Simulation summary

At the r²SCAN level, an In atom (neighbours O at 2.09, 2.13, 2.18, 2.18, 2.19 and 2.19 Å; nearest metal Zn at 2.96 Å; 4.18 Å from the defect) at interstitial H (charge 0; as H on metal; nearest metals Zn at 1.7 Å, Zn at 1.8 Å, Ga at 2.6 Å, Ga at 3.3 Å and Zn at 3.3 Å) in a-InGaZnO4 (low density, 5.53 g/cc) (remark: a learned potential made the glass; this method's Ga and In couplings were 30 to 70% too small in two measured radicals; the isotropic part lacks core polarization; this form is never the stable one in HSE06) shows an isotropic ¹¹⁵In hyperfine coupling of -85.0 MHz, a principal ¹¹⁵In hyperfine value (smallest in size) of -73.0 MHz, a principal ¹¹⁵In hyperfine value (middle in size) of -89.0 MHz and a principal ¹¹⁵In hyperfine value (largest in size) of -92.9 MHz.